Simulation summary

1. orthorhombic MgCuGa in Cmcm: DFT (r2SCAN) crystallographic density D_x 5.73 g/cm3, energy above the lowest-energy combination of other phases -14 meV atom⁻¹, cohesive energy E_c 3.04 eV/atom, density of states at the Fermi energy 0.19 per eV per atom
2. Al3InP4 (thickness 0.7 um, dopant conc. 1E+15 cm-3): diode avalanche simulation with ionisation coefficients from HSE06-matched PBE bands and PBE phonons electrical breakdown voltage 49.3 V